DFT results

A neutral P antisite on the In site in InGa2P2Sb (Cm) (relative to the pure elements, supercell of 36 atoms) was studied in DFT (r2SCAN) (remark: doubtful), where its formation energy equals 2.59 eV.